DFT results

When In7GaP8 (space group F-43m) is calculated with r²SCAN, static, by perturbation theory, the largest static d for like polarisations is 78.60 pm/V and the powder-averaged static d is 57.53 pm/V.
When Bi5KS8 (space group No. 8) is calculated with r²SCAN+rVV10 (remark: with spin-orbit coupling), the energy above competing phases is 62 meV/atom.